Computed values

Ru3Ag2Co7 in P3m1 / r²SCAN / density of states within about 0.4 eV of the Fermi level: 0.854 states/eV per atom / spin polarisation near the Fermi level: -36.44 % / largest spin moment on one atom: 2.029 μB
ScGa2 in P6/mmm / TM / density of states within about 0.2 eV of the Fermi level: 0.367 states/eV per atom / mean Fermi velocity: 5.884 10⁵ m/s
TaW2Re4 in I4mm / SCAN+rVV10 / formation energy: 0.00 eV per atom
Zn2V2O7 in C2/c / PBE+U / formation energy: -2.17 eV per atom
Cs2NiBi2 in Cmcm / GGA-PBEsol / formation energy: -0.24 eV per atom
NiSi in P4/mmm / GGA-PBEsol / lattice constant a: 2.618 Å / lattice constant c: 3.209 Å / density: 6.552 g/cm³ / mean distance to the nearest neighbour: 2.450 Å; vs lab value: NiSi (B31 (MnP type), Pnma): density = 5.86 g/cm³
CaMg5GaSn in C2/c / r²SCAN / density of states within about 0.4 eV of the Fermi level: 0.324 states/eV per atom / shear modulus (Hill average): 26.22 GPa / Young's modulus (Hill average): 65.11 GPa / Poisson's ratio (Hill average): 0.241 / longitudinal speed of sound in a polycrystal: 5.079 km/s / transverse speed of sound in a polycrystal: 2.965 km/s
Pt4Cu3Al in I4/mmm, +2% biaxial strain in the (001) plane / r²SCAN / strain normal to the (001) plane: -3.479 %